| Compound | Symmetry | Theory | Remark | Result |
|---|---|---|---|---|
| BaAuIn | No. 187 | DFT (r2SCAN) | - | CIELAB lightness L* 80; CIELAB a* -5; CIELAB b* (+ yellow, − blue) 10; chroma C* 11 |
| CH2ClF | No. 4 | r2SCAN+rVV10 | - | C44 7.1 GPa; C55 8.3 GPa; C66 5.4 GPa; C15 -1.5 GPa; C25 0.7 GPa; C35 0.2 GPa |
| K2MgCuH5 | Cmc21 | DFT (r2SCAN) | - | E_form -0.2 eV per atom |
| Sr2RhIrGa4 | No. 38 | DFT (r2SCAN) | - | maximum ρλ over the transport axes 31.8 ×10⁻¹⁶ Ω m² |
| NaLuP2Se6 | No. 163 | hybrid DFT (HSE06) | - | computed minimum direct band gap 3.09 eV; computed E_g (with SOC) 3.04 eV |
| ordered ScGa0.25Al0.75 | No. 166 | DFT (r2SCAN) | - | free-carrier plasma energy without interband screening 3.66 eV; lowest plasmon energy ħω_pl 14.46 eV; −ε′/ε″ (633 nm) 0.07; solar absorptivity of the opaque material 43 %; daylight transmission at 10 nm thickness 18 %; energy width ΔE of the hyperbolic window 0.00 eV |
| IrSe2 | No. 62 | DFT (r2SCAN) | metallic, and in good metals electrons carry most of the heat | Pugh's ratio B/G 1.90; longitudinal wave velocity 4.15 km/s; shear wave velocity 2.31 km/s; Debye sound velocity v_D 2.57 km/s; Debye temperature θ_D 282 K; amorphous limit of the lattice thermal conductivity 0.66 W/m-K |
| LaRhPd | No. 74 | DFT (r2SCAN) | - | CIELAB lightness L* 79; CIELAB a* 4; CIELAB b* (+ yellow, − blue) 2; chroma C* 4 |
| Sr3Al2VO9 | No. 164 | DFT (r2SCAN) | - | PDOS(E_F) of strontium 4d orbitals per eV per atom of Sr 0.025; PDOS(E_F) of aluminum 3p orbitals per eV per atom of Al 0.004; PDOS(E_F) of vanadium 3d orbitals per eV per atom of V 0.009; PDOS(E_F) of oxygen 2p orbitals per eV per atom of O 0.35 |
| ZnIrTeO6 | No. 163 | DFT (r2SCAN) | - | E(VB) − E(VB−1) in the spin channel of the valence-band maximum 0.00 eV |
| Zr6Au5In | No. 71 | DFT (r2SCAN) | - | volume per atom 20 Å³/atom |
| antifluorite Na2S | No. 225 | hybrid DFT (HSE06) | - | computed minimum direct band gap 3.53 eV; computed E_g (with SOC) 3.51 eV |
| Au3Ga2Sn | No. 51 | DFT (r2SCAN) | - | ⟨V_Bader⟩(Au) 23.3 Å3; ⟨V_Bader⟩(Ga) 14.4 Å3; ⟨V_Bader⟩(Sn) 23.9 Å3 |
| Ti3Pd12Zn | No. 123 | DFT (r2SCAN) | - | volume per atom 15 Å³/atom |
| C2H3N3O5SZn2 | No. 62 | r2SCAN+rVV10 | - | valence-band separation E_v1 − E_v2 0.00 eV |
| ordered Ta0.375Nb0.625 | No. 123 | DFT (r2SCAN) | - | E_form 0.0 eV per atom |
| YMgCo | No. 12 | DFT (r2SCAN) | - | electronic density of states at the Fermi level N(E_F) 0.59 per eV per atom |
| Mg2TiPd3 | No. 123 | DFT (r2SCAN) | - | 3d-projected electron count per Ti site in the occupied bands 2.8; barycentre of the filled part of the Ti 3d band referenced to the Fermi energy -2.50 eV; 4d-projected electron count per Pd site in the occupied bands 9.5; barycentre of the filled part of the Pd 4d band referenced to the Fermi energy -3.59 eV |
| VRuP2 | No. 26 | DFT (r2SCAN) | - | electronic density of states at the Fermi level N(E_F) 0.44 per eV per atom |
| Hf2InP | R-3m | DFT (r2SCAN) | - | electronic density of states at the Fermi level N(E_F) 0.31 per eV per atom |
| FeNb4Te4 | No. 55 | r2SCAN+rVV10 | - | net spin moment 0.2 μB per atom |
| BaLaAl2Ge | No. 63 | DFT (r2SCAN) | metallic, and in good metals electrons carry most of the heat | Pugh's ratio B/G 1.39; longitudinal wave velocity 3.97 km/s; shear wave velocity 2.41 km/s; Debye sound velocity v_D 2.66 km/s; Debye temperature θ_D 260 K; amorphous limit of the lattice thermal conductivity 0.53 W/m-K |
| Ba2LuInSe5 | No. 36 | r2SCAN+rVV10 | - | absolute value of the nuclear quadrupole coupling constant of indium 191 MHz; highest In NQR frequency 30.0 MHz |
| La5As4Te | No. 71 | r2SCAN+rVV10 | - | ⟨V_Bader⟩(La) 23.3 Å3; ⟨V_Bader⟩(As) 36.3 Å3; ⟨V_Bader⟩(Te) 40.6 Å3 |